free-standing Hf$_{0.5}$Zr$_{0.5}$O$_2$ slab (parent phase: polar orthorhombic Pca21, orientation: (010), cation layers: 6), polar axis c, Hf and Zr in alternate planes, 2×1 cell, bare, doped with 1 Si for Hf per 53 Å² cell, dopants in the second cation layer
functional: PBEsol on r2SCAN+rVV10 geometries
remark: the same calculation in r2SCAN+rVV10 missed its lab check
segregation energy from the film's middle (negative if favorable): -0.848 eV per Si

unsupported (0001)-oriented slab of 6 cation layers from the P-3m1 hexagonal polymorph of La$_2$O$_3$, indexed on a 3.9 × 3.9 × 6.1 Å cell, 2×2 cell, bare, doped with 1 Si for La and 1 N for O per 53 Å² cell, dopants in the second cation layer
functional: one-shot HSE06 on r2SCAN+rVV10 orbitals and geometries
remark: the same calculation in r2SCAN+rVV10 missed its lab check
segregation energy from the film's middle (negative if favorable): -0.109 eV per Si